r²SCAN gives the (100) facet of double perovskite LuBa2SbO6 a surface energy per unit area of 1.21 J m⁻².